DFT results

GaAs (gallium arsenide), silicon–gallium defect pair (SiAs–GaAs), charge +1, spin 1, about Cs symmetry, nucleus: As with 4 Ga at 2.45 to 2.48 Å, 3.88 Å from the atom with the most spin, mean of 2 alike
functional: PBEsol on HSE06 geometries
remark: the ground state is unsure; a mean over unlike nuclei or directions; not a gapped ground state in this method
⁷⁵As NQCC: 22.6 MHz
net spin within the atom's Voronoi cell: 0.037 electrons